First-principles data

anatase TiO2 in I41/amd, +2.25% shear strain between [001] and [110] by Buckingham (force field) -> energy relative to the unstrained cell 0.453 meV/atom, shear stress 0.573 GPa
Ni<sub>7</sub>Cu<sub>2</sub> in P-31m, #162, under 12 GPa by PET-OMat-S (machine-learned potential) -> volume 10.4 Å³ per atom
FeRh<sub>4</sub>AuGa<sub>2</sub> in P4/mmm, #123, (001) biaxial strain, ε = +3% by PBEsol -> strain normal to the (001) plane -5.407 %
Cr<sub>2</sub>PdCu in P4/mmm, #123 by PBEsol -> density of states within about 0.4 eV of the Fermi level 1.019 states/eV per atom, largest spin moment on one atom 2.077 μB
ZnS in P3m1 by HSE06 -> computed smallest direct gap 3.413 eV [experiment: ZnS (cubic, F-43m): band gap 3.67 eV (298 K)]
In<sub>2</sub>AlGaSe<sub>6</sub> in P1, #1, +0.75% [001] uniaxial strain by PBEsol -> hole mass (harmonic mean over directions) 0.303 m_e, energy relative to the unstrained cell 0.216 meV/atom, uniaxial stress, positive in tension 0.385 GPa
MgSc<sub>2</sub>Sn<sub>2</sub> in P4/mbm, #127 by r²SCAN -> energy of formation -0.56 eV per atom
S in P3221, at 1.5 GPa by HSE06+D3 -> computed band gap 3.15 eV [experiment: S (Fddd) at ambient pressure: band gap 2.6 eV (300 K)]